wurtzite Al0.67Sc0.33N(0001) film sandwiched between Ta-terminated TaN(111) electrodes under short-circuit conditions, TaN in the rock-salt structure constrained to the film's in-plane cell, ordered alloy 8 cationic layers thick with minority cations along zigzag chains, one domain, sharp interfaces, polarization directed away from the electrode next to the first layer / r2SCAN+rVV10 (remark: not checked against measurements; the electrode is strained by up to 5.4%) / mean cation Bader charge in cation plane 7: 2.22 e / mean cation Bader charge in cation plane 8: 1.68 e
polar tetragonal (P4mm) BaTiO3(001) slab between the (001) faces of two short-circuited palladium electrodes, 17 cation planes thick, ending in BaO, fcc Pd strained to fit the film, abrupt single-domain model, planes counted from the interface that the polarization points away from / r2SCAN+rVV10 (remark: not checked against measurements) / mean cation Bader charge in cation plane 7: 1.56 e / mean cation Bader charge in cation plane 8: 2.29 e / mean cation Bader charge in cation plane 9: 1.56 e / mean cation Bader charge in cation plane 10: 2.29 e / mean cation Bader charge in cation plane 11: 1.56 e / mean cation Bader charge in cation plane 12: 2.29 e
a shorted capacitor of polar (Pca21) HfO2 (001) between Mo(110) electrodes, 8 cation planes thick, bcc Mo strained to fit the film, abrupt single-domain model, polarization counted from cubic fluorite, planes counted from the interface that the polarization points away from / r2SCAN+rVV10 (remark: not checked against measurements) / mean cation Bader charge in cation plane 7: 2.65 e / mean cation Bader charge in cation plane 8: 2.29 e
polar o-phase (Pca21) Hf0.5Zr0.5O2 (001) layer between two grounded Ta (001) contacts, 8 cation planes thick, ordered alloy, bcc Ta strained to fit the film, abrupt single-domain model, polarization counted from cubic fluorite, planes counted from the interface that the polarization points away from / r2SCAN+rVV10 (remark: not checked against measurements) / mean cation Bader charge in cation plane 7: 2.66 e / mean cation Bader charge in cation plane 8: 2.13 e
parallel-plate capacitor of wurtzite-type Al0.67Sc0.33N(0001) with both V(001) plates grounded, 8 cation planes thick, ordered alloy with zigzag chains of the rarer cation, bcc V strained to fit the film, single domain, planes counted from the interface that the polarization points away from / r2SCAN+rVV10 (remark: not checked against measurements; the electrode is strained by up to 5.4%; an interface reacted) / mean cation Bader charge in cation plane 7: 2.12 e / mean cation Bader charge in cation plane 8: 1.30 e
a shorted capacitor of tetragonal (P4mm) PbTiO3 (001) between RuO2-ended SrRuO3(001) electrodes, 25 cation planes thick, ending in PbO, cubic perovskite SrRuO3 strained to fit the film, abrupt single-domain model, planes counted from the interface that the polarization points away from / r2SCAN+rVV10 (remark: not checked against measurements) / mean cation Bader charge in cation plane 7: 1.43 e / mean cation Bader charge in cation plane 8: 2.30 e / mean cation Bader charge in cation plane 9: 1.43 e / mean cation Bader charge in cation plane 10: 2.30 e / mean cation Bader charge in cation plane 11: 1.43 e / mean cation Bader charge in cation plane 12: 2.30 e
a shorted capacitor of tetragonal (P4mm) PbTiO3 (001) between Ni-ended NiAl(001) electrodes, 17 cation planes thick, ending in TiO2, CsCl-type NiAl strained to fit the film, abrupt single-domain model, planes counted from the interface that the polarization points away from / r2SCAN+rVV10 (remark: not checked against measurements) / mean cation Bader charge in cation plane 7: 2.30 e / mean cation Bader charge in cation plane 8: 1.43 e / mean cation Bader charge in cation plane 9: 2.30 e / mean cation Bader charge in cation plane 10: 1.43 e / mean cation Bader charge in cation plane 11: 2.30 e / mean cation Bader charge in cation plane 12: 1.43 e
a shorted capacitor of polar (Pca21) Hf0.5Zr0.5O2 (001) between Pt(110) electrodes, 8 cation planes thick, ordered alloy, fcc Pt strained to fit the film, abrupt single-domain model, polarization counted from cubic fluorite, polarized from bottom to top, with one O vacancy in the outermost layer at the bottom interface, one per 79 Å², neutral cell, planes counted from the interface that the polarization points away from / r2SCAN+rVV10 (remark: not checked against measurements; the electrode is strained by up to 5.7%; an electrode reconstructed) / mean cation Bader charge in cation plane 7: 2.67 e / mean cation Bader charge in cation plane 8: 2.51 e
a shorted capacitor of wurtzite Al0.67Sc0.33N (0001) between Al(111) electrodes, 8 cation planes thick, ordered alloy with zigzag chains of the rarer cation, fcc Al strained to fit the film, abrupt single-domain model, with 2/3 N added for each outermost cation at its top interface, polarized toward the top interface, planes counted from the interface that the polarization points away from / r2SCAN+rVV10 (remark: not checked against measurements; an electrode reconstructed) / mean cation Bader charge in cation plane 7: 2.23 e / mean cation Bader charge in cation plane 8: 2.21 e
MFM capacitor at V = 0 (film: Pca21 Hf0.5Zr0.5O2 (001), both electrodes: Mo (110)), 8 cation planes thick, ordered alloy, bcc Mo strained to fit the film, abrupt single-domain model, polarization counted from cubic fluorite, polarized from bottom to top, with one O vacancy between cation planes 6 and 7 from the bottom, on a site that is fourfold in the bulk, one per 79 Å², neutral cell, planes counted from the interface that the polarization points away from / r2SCAN+rVV10 (remark: not checked against measurements) / mean cation Bader charge in cation plane 7: 2.54 e / mean cation Bader charge in cation plane 8: 2.28 e
polar tetragonal (P4mm) PbTiO3(001) slab between the (001) faces of two short-circuited platinum electrodes, 25 cation planes thick, ending in PbO, fcc Pt strained to fit the film, abrupt single-domain model, planes counted from the interface that the polarization points away from / r2SCAN+rVV10 (remark: not checked against measurements) / mean cation Bader charge in cation plane 7: 1.43 e / mean cation Bader charge in cation plane 8: 2.29 e / mean cation Bader charge in cation plane 9: 1.43 e / mean cation Bader charge in cation plane 10: 2.29 e / mean cation Bader charge in cation plane 11: 1.43 e / mean cation Bader charge in cation plane 12: 2.29 e
a shorted capacitor of polar (Pca21) Hf0.5Zr0.5O2 (001) between Ti-ended TiN(111) electrodes, 8 cation planes thick, ordered alloy, rock-salt TiN strained to fit the film, abrupt single-domain model, polarization counted from cubic fluorite, with 1/6 O added for each outermost cation at its top interface, polarized away from the top interface, planes counted from the interface that the polarization points away from / r2SCAN+rVV10 (remark: not checked against measurements; the film became distorted at an interface) / mean cation Bader charge in cation plane 7: 2.53 e / mean cation Bader charge in cation plane 8: 1.96 e
a shorted capacitor of tetragonal (P4mm) BaTiO3 (001) between Fe(001) electrodes, 17 cation planes thick, ending in TiO2, bcc Fe strained to fit the film, abrupt single-domain model, planes counted from the interface that the polarization points away from / r2SCAN+rVV10 (remark: not checked against measurements) / mean cation Bader charge in cation plane 7: 2.29 e / mean cation Bader charge in cation plane 8: 1.56 e / mean cation Bader charge in cation plane 9: 2.29 e / mean cation Bader charge in cation plane 10: 1.56 e / mean cation Bader charge in cation plane 11: 2.29 e / mean cation Bader charge in cation plane 12: 1.56 e
a shorted capacitor of tetragonal (P4mm) PbTiO3 (001) between Cu(001) electrodes, 17 cation planes thick, ending in PbO, fcc Cu strained to fit the film, abrupt single-domain model, planes counted from the interface that the polarization points away from / r2SCAN+rVV10 (remark: not checked against measurements; the electrode is strained by up to 8.7%) / mean cation Bader charge in cation plane 7: 1.43 e / mean cation Bader charge in cation plane 8: 2.31 e / mean cation Bader charge in cation plane 9: 1.43 e / mean cation Bader charge in cation plane 10: 2.31 e / mean cation Bader charge in cation plane 11: 1.43 e / mean cation Bader charge in cation plane 12: 2.31 e
a shorted capacitor of polar (Pca21) HfO2 (001) between Nb(110) electrodes, 8 cation planes thick, bcc Nb strained to fit the film, abrupt single-domain model, polarization counted from cubic fluorite, planes counted from the interface that the polarization points away from / r2SCAN+rVV10 (remark: not checked against measurements) / mean cation Bader charge in cation plane 7: 2.65 e / mean cation Bader charge in cation plane 8: 2.21 e
short-circuited LaNiO3(001)/ZrO2(001)/LaNiO3(001) capacitor with a polar Pca2_1 film and NiO2-terminated electrodes, 8 cation planes thick, cubic perovskite LaNiO3 strained to fit the film, abrupt single-domain model, polarization counted from cubic fluorite, planes counted from the interface that the polarization points away from / r2SCAN+rVV10 (remark: not checked against measurements; the electrode is strained by up to 5.7%; an electrode reconstructed) / mean cation Bader charge in cation plane 7: 2.69 e / mean cation Bader charge in cation plane 8: 2.67 e